Simulation summary

compound	symmetry	system	theory	remark	result
anatase TiO2	I41/amd	Cr on Ti's site, net spin 1 μB at charge +1 and 2 μB at charge 0	r2SCAN + one-dimensional multiphonon theory with HSE06 coupling	from an extrapolated curve; other routes probably dominate; such values missed their lab check badly, and real capture can be far faster	direct multiphonon capture cross-section at 300 K (electron capture at charge +1) 1.3e-16 cm²
4H-silicon carbide	-	point defect Ru_i, spin magnetic moments of 1 and 0 μB in charge states +1 and 0, respectively, metastable in charge state +1	HSE06 + one-dimensional multiphonon theory	one charge is never the lowest (negative U); other routes probably dominate; such values missed their lab check badly, and real capture can be far faster	direct multiphonon capture cross-section at 300 K (electron capture at charge +1) 4.1e-19 cm²; direct multiphonon capture cross-section at 150 K (electron capture at charge +1) 2.8e-19 cm²; direct multiphonon capture cross-section at 450 K (electron capture at charge +1) 1e-18 cm²; direct multiphonon capture coefficient at 300 K (electron capture at charge +1) 8e-12 cm³/s; activation energy of the capture cross-section near 300 K (electron capture at charge +1) 0.04 eV
rutile GeO2	P42/mnm	Mo on Ge's site, net spin 1 μB at charge +1 and 2 μB at charge 0	HSE06 + one-dimensional multiphonon theory	other routes probably dominate; depends on where the coupling is taken; such values missed their lab check badly, and real capture can be far faster	direct multiphonon capture cross-section at 300 K (hole capture at charge 0) 3.1e-23 cm²; direct multiphonon capture cross-section at 150 K (hole capture at charge 0) 2.7e-23 cm²; direct multiphonon capture cross-section at 450 K (hole capture at charge 0) 6.7e-23 cm²; direct multiphonon capture coefficient at 300 K (hole capture at charge 0) 3.2e-16 cm³/s; activation energy of the capture cross-section near 300 K (hole capture at charge 0) 0.03 eV
A-type lanthanum oxide	-	point defect Cr_La, overall spin moment 2 μB when the defect charge is +1, 3 μB when it is 0	HSE06 + one-dimensional multiphonon theory	from an extrapolated curve; other routes probably dominate; such values missed their lab check badly, and real capture can be far faster	direct multiphonon capture cross-section at 300 K (electron capture at charge +1) 2.7e-15 cm²; direct multiphonon capture cross-section at 150 K (electron capture at charge +1) 2.7e-15 cm²; direct multiphonon capture cross-section at 450 K (electron capture at charge +1) 3e-15 cm²; direct multiphonon capture coefficient at 300 K (electron capture at charge +1) 3.1e-08 cm³/s; activation energy of the capture cross-section near 300 K (electron capture at charge +1) 0.01 eV
β-gallium oxide	C2/m	point defect Co_Ga, Ga sublattice position coordinated by 6 O atoms, mean separation 2.00 Å, total spin magnetization 1 μB (charge state +1), 0 μB (charge state 0)	HSE06 + one-dimensional multiphonon theory	the spin is unsure; the host also self-traps holes; such values missed their lab check badly, and real capture can be far faster	direct multiphonon capture cross-section at 300 K (hole capture at charge 0) 1.4e-16 cm²; direct multiphonon capture cross-section at 150 K (hole capture at charge 0) 1.9e-16 cm²; direct multiphonon capture cross-section at 450 K (hole capture at charge 0) 1.2e-16 cm²; direct multiphonon capture coefficient at 300 K (hole capture at charge 0) 8.6e-10 cm³/s; activation energy of the capture cross-section near 300 K (hole capture at charge 0) -0.01 eV
alpha-alumina	-	point defect Te_O, spin magnetic moments of 1 and 0 μB in charge states +3 and +2, respectively, metastable in charge state +2	r2SCAN + one-dimensional multiphonon theory with HSE06 coupling	one charge is never the lowest (negative U); the repulsion is overstated; such values missed their lab check badly, and real capture can be far faster	direct multiphonon capture cross-section at 300 K (hole capture at charge +2) 7.1e-24 cm²
wurtzite GaN	P63mc	In on Ga's site next to a vacancy of Ga, net spin 2 μB at charge -1 and 1 μB at charge -2, in a metastable form at charge -2	HSE06 + one-dimensional multiphonon theory	the carrier changes its orbital on the way; from an extrapolated curve; other routes probably dominate; such values missed their lab check badly, and real capture can be far faster	direct multiphonon capture cross-section at 300 K (electron capture at charge -1) 1.4e-21 cm²; direct multiphonon capture cross-section at 150 K (electron capture at charge -1) 2e-22 cm²; direct multiphonon capture cross-section at 450 K (electron capture at charge -1) 5.3e-21 cm²; direct multiphonon capture coefficient at 300 K (electron capture at charge -1) 3.6e-14 cm³/s; activation energy of the capture cross-section near 300 K (electron capture at charge -1) 0.08 eV; direct multiphonon capture cross-section at 300 K (hole capture at charge -2) 1.6e-21 cm²
α-tin monoxide	-	point defect V_O, overall spin moment 0 μB when the defect charge is +2, 1 μB when it is +1	DD-r2SCAN + one-dimensional multiphonon theory with HSE06 coupling	one charge is never the lowest (negative U); from an extrapolated curve; near or past the s-wave limit, so it only shows fast capture; such values missed their lab check badly, and real capture can be far faster	direct multiphonon capture cross-section at 300 K (electron capture at charge +2) 1.3e-12 cm²
InGaZnO4	P2/m	Sn on In's site next to W on In's site, with its cations ordered, on the In site with 6 O neighbours at a mean 2.19 Å and the In site with 6 O neighbours at a mean 2.19 Å, net spin 1 μB at charge +3 and 2 μB at charge +2, in a metastable form at charge +2	r2SCAN + one-dimensional multiphonon theory with HSE06 coupling	the pair isn't bound at some charges; the repulsion is overstated; such values missed their lab check badly, and real capture can be far faster	direct multiphonon capture cross-section at 300 K (hole capture at charge +2) 1.1e-24 cm²
c-indium oxide	-	N_O-H_i complex, spin magnetic moments of 1 and 0 μB in charge states +3 and +2, respectively, metastable in charge state +3	HSE06 + one-dimensional multiphonon theory	it has rearranged away from the named sites; one charge is never the lowest (negative U); the pair isn't bound at some charges; one vibration describes it poorly; other routes probably dominate; depends on where the coupling is taken; such values missed their lab check badly, and real capture can be far faster	direct multiphonon capture cross-section at 300 K (electron capture at charge +3) 5.1e-16 cm²; direct multiphonon capture cross-section at 150 K (electron capture at charge +3) 3.7e-16 cm²; direct multiphonon capture cross-section at 450 K (electron capture at charge +3) 6.3e-16 cm²; direct multiphonon capture coefficient at 300 K (electron capture at charge +3) 1.3e-08 cm³/s; activation energy of the capture cross-section near 300 K (electron capture at charge +3) 0.02 eV
silicon	-	Bi_Si-Bi_Si complex, overall spin moment 1 μB when the defect charge is +1, 0 μB when it is 0	HSE06 + one-dimensional multiphonon theory	one charge is never the lowest (negative U); it has rearranged away from the named sites; the pair isn't bound at some charges; one vibration describes it poorly; such values missed their lab check badly, and real capture can be far faster	direct multiphonon capture cross-section at 300 K (hole capture at charge 0) 2e-24 cm²; direct multiphonon capture cross-section at 450 K (hole capture at charge 0) 4.2e-22 cm²; direct multiphonon capture coefficient at 300 K (hole capture at charge 0) 3.1e-17 cm³/s
α-quartz silica	-	Zr_Si-Zr_Si complex, spin magnetic moments of 0 and 1 μB in charge states 0 and -1, respectively, metastable in charge state 0	HSE06 + one-dimensional multiphonon theory	the same atoms are lower as another defect; the pair isn't bound at some charges; such values missed their lab check badly, and real capture can be far faster	direct multiphonon capture cross-section at 300 K (electron capture at charge 0) 6.7e-16 cm²; direct multiphonon capture cross-section at 150 K (electron capture at charge 0) 6.6e-17 cm²; direct multiphonon capture cross-section at 450 K (electron capture at charge 0) 1.8e-15 cm²; direct multiphonon capture coefficient at 300 K (electron capture at charge 0) 1.1e-08 cm³/s; activation energy of the capture cross-section near 300 K (electron capture at charge 0) 0.07 eV
rhombohedral lanthanum aluminate	-	point defect Co_Al, spin magnetic moments of 0 and 1 μB in charge states 0 and -1, respectively, metastable in charge state -1	HSE06 + one-dimensional multiphonon theory	a lower electronic state was found; from an extrapolated curve; such values missed their lab check badly, and real capture can be far faster	direct multiphonon capture cross-section at 300 K (electron capture at charge 0) 6.8e-18 cm²; direct multiphonon capture cross-section at 150 K (electron capture at charge 0) 5e-18 cm²; direct multiphonon capture cross-section at 450 K (electron capture at charge 0) 1.1e-17 cm²; direct multiphonon capture coefficient at 300 K (electron capture at charge 0) 1e-10 cm³/s; activation energy of the capture cross-section near 300 K (electron capture at charge 0) 0.03 eV
HfZrO4	Pc	C on O's site, on the O site with 2 Hf + 2 Zr neighbours at a mean 2.19 Å, net spin 0 μB at charge +2 and 1 μB at charge +1, in a metastable form at charge +1	r2SCAN + one-dimensional multiphonon theory with HSE06 coupling	it has rearranged away from the named sites; one charge is never the lowest (negative U); from an extrapolated curve; near or past the s-wave limit, so it only shows fast capture; such values missed their lab check badly, and real capture can be far faster	direct multiphonon capture cross-section at 300 K (electron capture at charge +2) 3e-13 cm²
beta-silicon nitride	-	C_Si-Ge_Si complex, spin magnetic moments of 1 and 0 μB in charge states +1 and 0, respectively, metastable in charge state 0	r2SCAN + one-dimensional multiphonon theory with HSE06 coupling	one vibration describes it poorly; from an extrapolated curve; such values missed their lab check badly, and real capture can be far faster	direct multiphonon capture cross-section at 300 K (hole capture at charge 0) 5e-22 cm²
monoclinic HfO2	P21/c	interstitial W, net spin 0 μB at charge +2 and 1 μB at charge +1	r2SCAN + one-dimensional multiphonon theory with HSE06 coupling	the carrier changes its orbital on the way; from an extrapolated curve; near or past the s-wave limit, so it only shows fast capture; depends on where the coupling is taken; such values missed their lab check badly, and real capture can be far faster	direct multiphonon capture cross-section at 300 K (electron capture at charge +2) 9.4e-14 cm²
monoclinic zirconia	P2_1/c	point defect C_i, spin magnetic moments of 1 and 0 μB in charge states -3 and -4, respectively, metastable in charge state -3	r2SCAN + one-dimensional multiphonon theory with HSE06 coupling	one charge is never the lowest (negative U); the same atoms are lower as another defect; the repulsion is overstated; depends on where the coupling is taken; such values missed their lab check badly, and real capture can be far faster	direct multiphonon capture cross-section at 300 K (electron capture at charge -3) 1.8e-19 cm²
cubic yttrium oxide	-	point defect Zr_Y, Y site with O coordination number 6 and average bond distance 2.28 Å, supercell moment 1 μB for charge 0, 0 μB for charge -1, metastable atomic arrangement for charge -1	HISS + one-dimensional multiphonon theory with HSE06 coupling	a lower electronic state was found; such values missed their lab check badly, and real capture can be far faster	direct multiphonon capture cross-section at 300 K (electron capture at charge 0) 1.6e-17 cm²
tetragonal strontium titanate	I4/mcm	point defect V_Ti, spin magnetic moments of 1 and 0 μB in charge states -1 and -2, respectively, metastable in charge state -2	DD-r2SCAN + one-dimensional multiphonon theory with HSE06 coupling	one charge is never the lowest (negative U); depends on the cell's size; may include a distortion of the host itself; other routes probably dominate; such values missed their lab check badly, and real capture can be far faster	direct multiphonon capture cross-section at 300 K (electron capture at charge -1) 8.7e-17 cm²
zinc oxide	-	point defect C_O, spin magnetic moments of 1 and 0 μB in charge states +3 and +2, respectively, metastable in charge state +3	HISS + one-dimensional multiphonon theory with HSE06 coupling	one charge is never the lowest (negative U); such values missed their lab check badly, and real capture can be far faster	direct multiphonon capture cross-section at 300 K (electron capture at charge +3) 2.3e-14 cm²